Computed values

With DD-RSH-CAM with spin-orbit coupling, we obtain for ordered Hg0.5Cd0.5F2 (P4/mmm, #123) a theoretical difference between the lowest direct and fundamental band gaps (E_dir − E_g) in DD-RSH-CAM of 0.00 eV.
Calculations on Sn2Li2Te3 (P-3m1, #164) with DD-RSH-CAM with spin-orbit coupling yield a theoretical difference between the lowest direct and fundamental band gaps (E_dir − E_g) in DD-RSH-CAM of 0.00 eV.
Calculations on Li3Ta8Os3Ir5Sn5Ge3 (Pmm2) with DD-RSH-CAM with spin-orbit coupling yield a theoretical difference between the lowest direct and fundamental band gaps (E_dir − E_g) in DD-RSH-CAM of 0.38 eV.
With DD-RSH-CAM with spin-orbit coupling, we obtain for Y2BaTe4 (Pnma, #62) a theoretical difference between the lowest direct and fundamental band gaps (E_dir − E_g) in DD-RSH-CAM of 0.00 eV.
Calculations on ordered Mg0.75Zn0.25Te (P-43m, #215) with DD-RSH-CAM with spin-orbit coupling yield a theoretical difference between the lowest direct and fundamental band gaps (E_dir − E_g) in DD-RSH-CAM of 0.00 eV.
Calculations on SnZnP2 (Pmc21, #26) with DD-RSH-CAM with spin-orbit coupling yield a theoretical difference between the lowest direct and fundamental band gaps (E_dir − E_g) in DD-RSH-CAM of 0.00 eV.
With DD-RSH-CAM with spin-orbit coupling, we obtain for AgTeO3 (P21/m, #11) a theoretical difference between the lowest direct and fundamental band gaps (E_dir − E_g) in DD-RSH-CAM of 0.35 eV.
With DD-RSH-CAM with spin-orbit coupling, we obtain for Ag2BaSiSe4 (I222, #23) a theoretical difference between the lowest direct and fundamental band gaps (E_dir − E_g) in DD-RSH-CAM of 0.13 eV.
With DD-RSH-CAM with spin-orbit coupling, we obtain for SnMgO3 (P-31c, #163) a theoretical difference between the lowest direct and fundamental band gaps (E_dir − E_g) in DD-RSH-CAM of 0.05 eV.
With DD-RSH-CAM, we obtain for LiBC (P63/mmc, #194) a theoretical difference between the lowest direct and fundamental band gaps (E_dir − E_g) in DD-RSH-CAM of 0.32 eV.
Calculations on ordered CsBa0.5Ca0.5H3 (Fm-3m, #225) with DD-RSH-CAM with spin-orbit coupling yield a theoretical difference between the lowest direct and fundamental band gaps (E_dir − E_g) in DD-RSH-CAM of 0.00 eV.
Calculations on NaGeN (P63mc) with DD-RSH-CAM with spin-orbit coupling yield a theoretical difference between the lowest direct and fundamental band gaps (E_dir − E_g) in DD-RSH-CAM of 0.33 eV.